First-principles data

* monolayer AlInSeTe₂ in the α-In₂Se₃ structure (bottom to top: Te-Al-Se-In-Te), reversed form, fourfold metal above, in the cell of the polar form with fourfold metal below: LDA (remark: not checked against measurements) V(top vacuum) − V(bottom vacuum) 1.260 V